At the Stillinger-Weber (force field) level, ordered Zn$_{0.75}$Hg$_{0.25}$Te (#215) shows an enthalpy of mixing ΔH$_{mix}$ from the F$\bar{4}$3m end members ZnTe and HgTe of 5.955 meV/atom.